Ga4SiO8 (C2/m, no. 12), Al_Si center; r2SCAN with HSE06 band edges (remark: further charges may be stable); zero-phonon line for electron capture in charge state 0 3.35 eV; reorganization energy for electron capture by the q = 0 defect 1.27 eV; mean phonon energy ħω for electron capture at q = 0 69 meV; lower bound on the Huang–Rhys factor S for electron capture in charge state 0 18.5; classical barrier for nonradiative electron capture in the 0 charge state 0.85 eV; luminescence peak if a centre of charge 0 captures an electron radiatively 2.08 eV
SrYAuSe3 (Pnma), Se vacancy, site 4c at 0.24 0.25 0.34; r2SCAN+rVV10 with HSE06 band edges (remark: further charges may be stable); zero-phonon energy for hole capture at a centre of charge -2 1.62 eV; reorganisation energy λ for hole capture by a centre of charge -2 0.40 eV; average phonon energy for hole capture in charge state -2 18 meV; lower bound to the Huang-Rhys S factor for hole capture at a centre in charge state -2 23.0; classical barrier for nonradiative hole capture in charge state -2 0.92 eV; peak photon energy emitted if hole capture by the -2 charge state is radiative 1.22 eV
Fr2ZrW3O12 (C2, no. 5), N_O center, site 4c at 0.13 0.69 0.69; r2SCAN with HSE06 band edges; zero-phonon line for electron capture in charge state 0 2.58 eV; reorganization energy for electron capture by the q = 0 defect 1.15 eV; mean phonon energy ħω for electron capture at q = 0 68 meV; lower bound on the Huang–Rhys factor S for electron capture in charge state 0 17.0; classical barrier for nonradiative electron capture in the 0 charge state 0.44 eV; luminescence peak if a centre of charge 0 captures an electron radiatively 1.42 eV
ordered In0.25Al0.75N (Cm, no. 8), N_i center; r2SCAN with HSE06 band edges; zero-phonon line for electron capture in charge state +1 1.78 eV; reorganization energy for electron capture by the q = +1 defect 1.02 eV; mean phonon energy ħω for electron capture at q = +1 93 meV; lower bound on the Huang–Rhys factor S for electron capture in charge state +1 11.0; classical barrier for nonradiative electron capture in the +1 charge state 0.14 eV; luminescence peak if a centre of charge +1 captures an electron radiatively 0.77 eV
rhombohedral LaAlO3 (R-3c), O vacancy; DFT-HSE06 (remark: further charges may be stable); zero-phonon energy for hole capture at a centre of charge +1 3.55 eV; reorganisation energy λ for hole capture by a centre of charge +1 1.16 eV; average phonon energy for hole capture in charge state +1 63 meV; lower bound to the Huang-Rhys S factor for hole capture at a centre in charge state +1 18.4; classical barrier for nonradiative hole capture in charge state +1 1.22 eV; peak photon energy emitted if hole capture by the +1 charge state is radiative 2.38 eV
bismuthinite (Bi2S3) (Pnma, no. 62), Sn_Bi center, site 4c at 0.01 0.25 0.17; r2SCAN+rVV10 with HSE06 band edges (remark: further charges may be stable); zero-phonon line for electron capture in charge state 0 1.03 eV; reorganization energy for electron capture by the q = 0 defect 0.35 eV; mean phonon energy ħω for electron capture at q = 0 28 meV; lower bound on the Huang–Rhys factor S for electron capture in charge state 0 12.7; classical barrier for nonradiative electron capture in the 0 charge state 0.32 eV; luminescence peak if a centre of charge 0 captures an electron radiatively 0.68 eV
CaF2 (Pnma, no. 62), Cu_i center; r2SCAN with HSE06 band edges (remark: further charges may be stable); zero-phonon line for electron capture in charge state +2 6.49 eV; reorganization energy for electron capture by the q = +2 defect 1.96 eV; mean phonon energy ħω for electron capture at q = +2 57 meV; lower bound on the Huang–Rhys factor S for electron capture in charge state +2 34.6; classical barrier for nonradiative electron capture in the +2 charge state 2.63 eV; luminescence peak if a centre of charge +2 captures an electron radiatively 4.54 eV
c-Si, Mo_i center; r2SCAN with HSE06 band edges; zero-phonon line for electron capture in charge state +1 0.73 eV; reorganization energy for electron capture by the q = +1 defect 0.08 eV; mean phonon energy ħω for electron capture at q = +1 38 meV; lower bound on the Huang–Rhys factor S for electron capture in charge state +1 2.1; classical barrier for nonradiative electron capture in the +1 charge state 1.30 eV; luminescence peak if a centre of charge +1 captures an electron radiatively 0.65 eV
ordered Mg0.5Cd0.25Zn0.25S (I-42m, no. 121), Va_Cd center; r2SCAN with HSE06 band edges; zero-phonon line for electron capture in charge state -1 1.55 eV; reorganization energy for electron capture by the q = -1 defect 0.54 eV; mean phonon energy ħω for electron capture at q = -1 32 meV; lower bound on the Huang–Rhys factor S for electron capture in charge state -1 16.8; classical barrier for nonradiative electron capture in the -1 charge state 0.47 eV; luminescence peak if a centre of charge -1 captures an electron radiatively 1.01 eV
SrGa2O4 (P21/c), N on O's site, site 4e at 0.15 0.24 0.08; r2SCAN with HSE06 band edges; zero-phonon energy for hole capture at a centre of charge -1 2.99 eV; reorganisation energy λ for hole capture by a centre of charge -1 1.12 eV; average phonon energy for hole capture in charge state -1 50 meV; lower bound to the Huang-Rhys S factor for hole capture at a centre in charge state -1 22.3; classical barrier for nonradiative hole capture in charge state -1 0.78 eV; peak photon energy emitted if hole capture by the -1 charge state is radiative 1.87 eV
brannerite-type ZnV2O6, Ho_Zn center; r2SCAN with HSE06 band edges (remark: further charges may be stable); zero-phonon energy for hole capture at a centre of charge 0 2.82 eV; reorganisation energy λ for hole capture by a centre of charge 0 0.65 eV; average phonon energy for hole capture in charge state 0 84 meV; classical barrier for nonradiative hole capture in charge state 0 1.80 eV; peak photon energy emitted if hole capture by the 0 charge state is radiative 2.17 eV; PL FWHM (300 K, hole capture, initial charge 0) 0.57 eV
MgCd2Te3 (Cc, no. 9), Ni_Mg center; r2SCAN+rVV10 with HSE06 band edges; zero-phonon energy for hole capture at a centre of charge -1 1.46 eV; reorganisation energy λ for hole capture by a centre of charge -1 0.16 eV; average phonon energy for hole capture in charge state -1 15 meV; lower bound to the Huang-Rhys S factor for hole capture at a centre in charge state -1 10.5; classical barrier for nonradiative hole capture in charge state -1 2.57 eV; peak photon energy emitted if hole capture by the -1 charge state is radiative 1.29 eV
ordered Hf0.5Zr0.5O2 (Cmmm, no. 65), Ge_Zr center; DD-RSH-CAM; zero-phonon line for electron capture in charge state +1 4.82 eV; reorganization energy for electron capture by the q = +1 defect 1.63 eV; mean phonon energy ħω for electron capture at q = +1 49 meV; lower bound on the Huang–Rhys factor S for electron capture in charge state +1 33.0; classical barrier for nonradiative electron capture in the +1 charge state 1.55 eV; luminescence peak if a centre of charge +1 captures an electron radiatively 3.18 eV
monoclinic As2Se3 (P21/c), As on Se's site, site 4e at 0.13 0.62 0.6; r2SCAN+rVV10 with HSE06 band edges (remark: further charges may be stable); zero-phonon line for electron capture in charge state 0 1.04 eV; reorganization energy for electron capture by the q = 0 defect 0.26 eV; mean phonon energy ħω for electron capture at q = 0 20 meV; lower bound on the Huang–Rhys factor S for electron capture in charge state 0 13.2; classical barrier for nonradiative electron capture in the 0 charge state 0.57 eV; luminescence peak if a centre of charge 0 captures an electron radiatively 0.78 eV
scheelite-type LuVO4 (I4_1/a, no. 88), Cr_Lu center; r2SCAN with HSE06 band edges; zero-phonon line for electron capture in charge state +1 3.21 eV; reorganization energy for electron capture by the q = +1 defect 1.10 eV; mean phonon energy ħω for electron capture at q = +1 54 meV; lower bound on the Huang–Rhys factor S for electron capture in charge state +1 20.2; classical barrier for nonradiative electron capture in the +1 charge state 1.01 eV; luminescence peak if a centre of charge +1 captures an electron radiatively 2.11 eV
Li8Nb2O9 (P-1, no. 2), N_O center, site 2i at 0.1 0.38 0.66; r2SCAN with HSE06 band edges (remark: further charges may be stable); zero-phonon line for electron capture in charge state 0 2.94 eV; reorganization energy for electron capture by the q = 0 defect 1.30 eV; mean phonon energy ħω for electron capture at q = 0 67 meV; lower bound on the Huang–Rhys factor S for electron capture in charge state 0 19.4; classical barrier for nonradiative electron capture in the 0 charge state 0.52 eV; luminescence peak if a centre of charge 0 captures an electron radiatively 1.64 eV